First-principles data

Ti3ON3 [I-43m, #217] by DFT (r2SCAN) => CIELAB lightness L* 61, redness (a*) -5, CIELAB b* -7, CIE 1976 a,b chroma 9
GaNi2LaAs [P4/nmm, #129] by DFT (r2SCAN) => average QTAIM atomic volume of La 20.4 Å^3, average QTAIM atomic volume of Ni 14.3 Å^3, average QTAIM atomic volume of Ga 16.3 Å^3, average QTAIM atomic volume of As 19.6 Å^3
NpRb2I4Cl2 [C2/m, #12] by r²SCAN+U => number of electrons in occupied 4p states per Rb atom 6.0, VBM-referenced center of mass of the occupied Rb 4p partial DOS -10.13 eV, number of electrons in occupied 6d states per Np atom 2.3, number of electrons in occupied 5f states per Np atom 3.9, VBM-referenced center of mass of the occupied Np 5f partial DOS -1.41 eV, number of electrons in occupied 5p states per I atom 5.4
FeCr3Zr2 [C2/m, #12] by DFT (r2SCAN) => E_form 0.1 eV per atom
Sn2InCu [R3m, #160], 119Sn Mössbauer effect by DFT (r2SCAN) => mean isomer shift δ with respect to CaSnO3 or SnO2 2.35 mm/s
Cu4ZrHf2Si4 [Immm, #71] by DFT (r2SCAN) => average interband dielectric loss factor ε″ over the 800–2500 nm band 22
AuGe2SiP4 [Fmm2] by DFT (r2SCAN) => stiffness matrix element C11 120 GPa, stiffness matrix element C12 56.0 GPa, stiffness matrix element C13 45.3 GPa, stiffness matrix element C22 160 GPa, stiffness matrix element C23 78.2 GPa, stiffness matrix element C33 99.3 GPa
Pu2LiRb3Se6 [C2/m, #12] by r²SCAN+rVV10 => me* along a 4.2 m_0, me* along b 4.9 m_0
Cs3Na2CuAs2 [P63/mmc] by r²SCAN+rVV10 => me* in the ab plane 0.25 m_0, electron effective mass me* along the c direction 0.31 m_0
RuCoBiO6 [P312, #149] by r²SCAN+U => ε′(633 nm) 0.96, ε″(633 nm) 7.9
AgGaO5Se [C2/c, #15] by DFT (r2SCAN) => stiffness matrix element C11 105 GPa, stiffness matrix element C12 58.3 GPa, stiffness matrix element C13 54.9 GPa, stiffness matrix element C22 172 GPa, stiffness matrix element C23 78.9 GPa, stiffness matrix element C33 204 GPa
AuNd2P2O [C2/m, #12] by DFT (r2SCAN) => average QTAIM atomic volume of Nd 18.3 Å^3, average QTAIM atomic volume of Au 24.0 Å^3, average QTAIM atomic volume of P 23.4 Å^3, average QTAIM atomic volume of O 13.7 Å^3